SCAN run on LaRu2GeP (I4mm), on the lattice of SrRu2GeP finished: D(E) averaged from about 0.2 eV below to about 0.2 eV above E_F = 0.432 states/eV per atom